r2SCAN, with independent particles gives ordered Hf0.75Zr0.25 (space group P63/mmc) a film's extinction coefficient k at 193 nm of 2.08, a film's refractive index n at 193 nm of 1.30 and a thickness for an optical density of 3 at 193 nm of 53 nm. r2SCAN, with independent particles predicts that TaNb2Mo2 (space group Cmcm) has a film's extinction coefficient k at 193 nm of 3.06, a film's refractive index n at 193 nm of 0.99 and a thickness for an optical density of 3 at 193 nm of 36 nm. r2SCAN, with independent particles gives Fe5Ir3 (space group Cmmm) a film's extinction coefficient k at 193 nm of 1.94, a film's refractive index n at 193 nm of 1.20 and a thickness for an optical density of 3 at 193 nm of 57 nm. r2SCAN, with independent particles gives LaAg10Al2 (space group Fmmm) a film's extinction coefficient k at 193 nm of 1.50 and a film's refractive index n at 193 nm of 0.99. r2SCAN, with independent particles gives Nd3Rh2Ge2 (space group Pbcm) a film's extinction coefficient k at 193 nm of 2.10, a film's refractive index n at 193 nm of 1.53 and a thickness for an optical density of 3 at 193 nm of 52 nm. r2SCAN, with independent particles gives Ni7Al (space group Fm-3m) a film's extinction coefficient k at 193 nm of 2.00, a film's refractive index n at 193 nm of 1.33 and a thickness for an optical density of 3 at 193 nm of 55 nm. r2SCAN with the gap of HSE06, with independent particles predicts that LiScGe2O6 (space group P21/c) has a film's extinction coefficient k at 193 nm of 0.14 and a film's refractive index n at 193 nm of 2.27. r2SCAN with the gap of HSE06, with independent particles gives half-Heusler TiPtSn a film's extinction coefficient k at 193 nm of 2.55 and a film's refractive index n at 193 nm of 2.29. r2SCAN+rVV10, with independent particles gives LiBi (space group P4/mmm) a film's extinction coefficient k at 193 nm of 2.32 and a film's refractive index n at 193 nm of 1.01. r2SCAN, with independent particles predicts that Y2AuGa3 (space group P3m1) has a film's extinction coefficient k at 193 nm of 2.16, a film's refractive index n at 193 nm of 1.09 and a thickness for an optical density of 3 at 193 nm of 52 nm. r2SCAN+rVV10, with independent particles predicts that LiPrIn2 (space group Fm-3m) has a film's extinction coefficient k at 193 nm of 1.47, a film's refractive index n at 193 nm of 0.95 and a thickness for an optical density of 3 at 193 nm of 77 nm. r2SCAN+U with the gap of HSE06, with independent particles gives Sc4V2O9 (space group P-3c1) a film's extinction coefficient k at 193 nm of 0.25 and a film's refractive index n at 193 nm of 2.62. r2SCAN, with independent particles gives bcc Fe (space group Im-3m) a film's extinction coefficient k at 193 nm of 1.61 and a film's refractive index n at 193 nm of 0.81.